DFT results

| Formula | Symmetry | Case | Method | Result | observed |
|---|---|---|---|---|---|
| WP₂ (tungsten diphosphide) | C2/m, monoclinic | - | DFT (PBEsol) | DOS within ~0.2 eV of EF 0.275 states/eV per atom | - |
| NbSnTe₄ | P2/m, monoclinic | - | DFT-LDA | DOS within ~0.2 eV of EF 0.475 states/eV per atom | - |
| GaAlP2N4 | Pmm2 | on the lattice of GaAlB2N4 | PBE+D3(BJ) | DOS within ~0.2 eV of EF 0.262 states/eV per atom | - |
| C15 CaPd₂ | - | - | DFT (PBE) | DOS within ~0.2 eV of EF 0.570 states/eV per atom | - |
| MgZn | P-6m2 | - | r2SCAN meta-GGA | DOS within ~0.2 eV of EF 0.281 states/eV per atom; average Fermi velocity 11.26 10⁵ m/s | - |
| SrRuO₃ (SRO) | I4/mcm, tetragonal | - | DFT (PBE) | DOS within ~0.2 eV of EF 0.443 states/eV per atom; spin polarisation in the vicinity of the Fermi level -34.43 %; maximum local spin moment 1.007 Bohr magnetons | SrRuO3 (perovskite, Pnma): ordered moment 1.4 μB (for Ru, neutron diffraction) |
| MnCo2 | P-3m1 | +2% uniaxial strain along [1-100] | DFT (PBEsol) | DOS within ~0.2 eV of EF 1.581 states/eV per atom; average Fermi velocity 2.790 10⁵ m/s; strain-induced change in total energy 5.226 meV/atom; uniaxial stress (tension positive) 8.370 GPa | - |
| Co₃Pd₂Ni₂ | R3m, rhombohedral | - | DFT-LDA | DOS within ~0.2 eV of EF 1.380 states/eV per atom; spin polarisation in the vicinity of the Fermi level -72.05 %; maximum local spin moment 1.749 Bohr magnetons | - |